Calculated properties

formula; case; method; remark; result
H3O⁺-mediated acid hydrolysis of SiCl2(OH)-Cl at the silicon–chlorine bond in aqueous media; 3 extra explicit H2O, [etchant] = 1 M, associative pathway; PBE0-D3(BJ)/SMD//B3LYP-D4; "this method missed its lab check; in ωB97M-V/SMD it lies below a neighboring minimum, so is no barrier from that side; probably too high, as the hydronium must stay beside the bond"; Gibbs energy of the second transition state relative to the separated reactants (H transfer, 25 °C) 62.0 kJ/mol
the aqueous cleavage of the Si-N bond of Si(NHSiH3)F2-NHSiH3 (a cluster model of silicon nitride) by HF with H3O⁺; 3 further explicit waters, etchant at 1 mol/L, its parts already together, associative path; LC-ωPBE-D3(BJ)/SMD//B3LYP-D4; "this method missed its lab check; in ωB97M-V/SMD it lies below a neighboring minimum, so is no barrier from that side"; "Gibbs energy of the second transition state relative to the separated reactants (H transfer, 25 °C) 31.3 kJ/mol; Gibbs energy of the fourth transition state relative to the separated reactants (Si-O forms, 25 °C) -8.1 kJ/mol"
pristine TiN(100); "tricarbonyl(1,3-cyclohexadiene)ruthenium adsorbed on a full inhibitor layer of acetylacetone (enol) (bound by Hacac → C5H7O2* + ½ H2; 3.4 per nm²), less one molecule per cell,, 1.78 nm² of surface per supercell"; r²SCAN+rVV10; "not checked against measurements; its electronic state is in doubt"; molecular adsorption energy (negative if bound) -0.46 eV
w-AlN:Gd with Gd at 16.7% of cation sites; (0001) film with εxx = εyy = +1% in the film plane, one Al40Gd8N48 SQS supercell, all dipoles reversed together via the layered hexagonal structure; DFT (r2SCAN); "the same calculation in r2SCAN+rVV10 missed its lab check; real films switch at far lower fields"; "intrinsic coercive field from the path's steepest slope (forward) 31.8 MV/cm; intrinsic coercive field from the path's steepest slope (backward) 31.2 MV/cm"